Compound & Case & Method & Remark & Result \\
\hline
2H-WS2 (P63/mmc) with Ru on 4.17% of the W sites (7.7×10²⁰ cm⁻³) & bulk layered crystal, periodic array of neutral dopants, at the undoped r2SCAN+rVV10 lattice, site symmetry mm2, no spin-orbit coupling & TASK on r²SCAN+rVV10 geometries & not checked against measurements; another form is close in energy, and other methods may prefer it; the valence band edge is ill-defined & calculated mean energy of the second-lowest impurity band in the gap (above the valence band edge) 1.20 eV; calculated bottom of the second-lowest impurity band in the gap (above the valence band edge) 0.90 eV; calculated top of the second-lowest impurity band in the gap (above the valence band edge) 1.34 eV; filling of the second-lowest impurity band in the gap 0.0 %; share on Ru of the second-lowest impurity band in the gap 32 %; share on Ru's neighbors of the second-lowest impurity band in the gap 24 % \\
GaN:Bi (P63mc, [Bi] = 1.2×10²¹ cm⁻³, 2.78% of N sites) & periodic array of neutral dopants, at the undoped r2SCAN lattice, no spin-orbit coupling & LAK on r²SCAN geometries & not checked against measurements & calculated mean energy of the second-lowest impurity band in the gap (above the valence band edge) 1.43 eV; calculated bottom of the second-lowest impurity band in the gap (above the valence band edge) 1.30 eV; calculated top of the second-lowest impurity band in the gap (above the valence band edge) 1.63 eV; filling of the second-lowest impurity band in the gap 100 %; share on Bi of the second-lowest impurity band in the gap 34 %; share on Bi's neighbors of the second-lowest impurity band in the gap 19 % \\